Calculated properties

| compound | space group | system | theory | remark | isotropic hyperfine parameter a for zirconium-91 [MHz] |
|---|---|---|---|---|---|
| hafnium zirconate | Pc, no. 7 | complex formed by F at the O position and Ta at the Hf position, polar orthorhombic phase, Hf and Zr in alternate (001) planes, charge -1, spin 1/2, on the O site with 2 Hf and 2 Zr at a mean 2.19 Å, about C1 symmetry, nucleus: Zr with 6 O at 1.99 to 2.29 Å and 1 F at 2.33 Å, 3.88 Å from the atom with the most spin | r2SCAN on HSE06 geometries | hardly checked against measurements for such a metal; this charge is never the stable one; the isotropic part is numerically unsure by about 3 MHz; the isotropic part lacks core polarization; in a test radical the isotropic part was over 25% off the all-electron value | -7.12 |
| monoclinic ZrO2 | P21/c | F on O's site next to Hf on Zr's site, charge 0, spin 1/2, on the O site with 3 Zr at a mean 2.09 Å, about C1 symmetry, nucleus: Zr with 7 O at 2.04 to 2.28 Å, 3.37 Å from the atom with the most spin | HSE06 | hardly checked against measurements for such a metal; much of the isotropic part may be the PAW potential's error; the isotropic part is numerically unsure by about 3 MHz; the orbital term is left out, and may be large; the isotropic part lacks core polarization | 9.89 |